First-principles data

* scheelite-type EuWO4: HSEsol volume 14.1 Å³/atom